Computed values

| compound | space group | method | result |
|---|---|---|---|
| orthorhombic HfPtSi | Pnma, orthorhombic | GGA-PBEsol | bulk elastic modulus 210 GPa |
| tetragonal BGa₂LuRu₂ | P4/mmm, tetragonal | HSE | density of states within about 0.2 eV of the Fermi energy 0.214 states/eV per atom |